DFT results

rhombohedral Ba3SnSeS3 (R3m) by DFT-r2SCAN -> net magnetization 0.00 μ_B/atom
tetragonal BaHfN2 (P4/nmm), neutral N-site vacancy, under nitrogen-rich conditions by DFT-r2SCAN -> formation energy E_f 3.60 eV
rhombohedral NaLa7Zr6N14 (R-3) by DFT-r2SCAN -> net magnetization 0.00 μ_B/atom
orthorhombic Y2Mn3Al9 (Cmcm) by DFT-r2SCAN -> enthalpy of formation -0.38 eV/atom